Simulation summary

Crystal & Symmetry & System & Method & Remark & Result \\
\hline
C54 TiSi2 & Fddd & neutral Si vacancy, 36-atom cell, Si-rich & DFT (PBEsol) & - & ΔE$_{f}$ 2.86 eV \\
MoNb & P2/m, no. 10 & (100) surface plane, 6.5 Å film & DFT (PBEsol) & - & E$_{surf}$ 3.21 J/m^2 \\
silver subfluoride & P$\bar{3}$m1, no. 164 & - & DFT-LDA & - & D(E) averaged from about 0.2 eV below to about 0.2 eV above E$_{F}$ 0.120 states/eV per atom \\
chromium tetraboride & Immm, no. 71 & (110) surface plane, 7.3 Å film & DFT (PBE) & doubtful & D(E) averaged from about 0.2 eV below to about 0.2 eV above E$_{F}$ 0.390 states/eV per atom \\